First-principles data

WC predicts that an isolated sheet of SbGaSe<sub>2</sub>Te (remark: doubtful) has an IP of 4.4 eV.